First-principles data

* amorphous Al2O3 with 7.2 F per nm², Cl atom (bonded to Zr; one of 3 alike) of intact adsorbed ZrCl4, coverage 0.90 per nm²: r²SCAN on r²SCAN+rVV10 geometries (remark: one small patch, and a learned potential made the glass; the surface is metastable, as it has a lower form; a bond of the surface opens) Bader charge of Cl (ground state) -0.55 e, Bader charge of Cl (with the core hole, counting its charge) 0.12 e, adsorbate's gain of Bader electrons with the core hole (which overstates the charge transfer) 0.14, range of the initial-state Cl 2p3/2 shifts over the like atoms (highest less lowest) 0.25 eV
* MoSi2, step along [1-10] on the (110) surface, C11b structure, unreconstructed, one layer high, from the vicinal (2 2 -1) surface with terraces 15.6 Å wide, second lowest-energy edge termination in PBEsol at midway chemical potentials, whose least coordinated atom is Si with 5 neighbours, stoichiometric: DFT-PBEsol (remark: such dipoles came out smaller than the few measured ones) step dipole moment per period (positive if it lowers the work function) -0.223 D
* HCl* → Cl* + H* on Cl-precovered Mo(110) (8.9 Cl atoms/nm²), surface cell area 1.12 nm²: rev-vdW-DF2 (remark: the barrier may be too high, as the path starts above the reactants' lowest state; the layer rearranges into a higher form than its reference, and a lower one may exist) Cl-H distance in the transition state (breaking bond) 1.72 Å, magnitude of the transition state's imaginary frequency (rigid slab) 770 cm-1, net Bader charge on the adsorbate in the transition state -0.59 e, zero-point correction to the forward barrier -0.11 eV
* ZnInGaO4 (space group R3m), Ge on Ga's site: DD-RSH-CAM distance from the Ge atom to its nearest neighbour, O (charge +1) 1.82 Å, displacement of the Ge atom from the lattice site (charge +1) 0.00 Å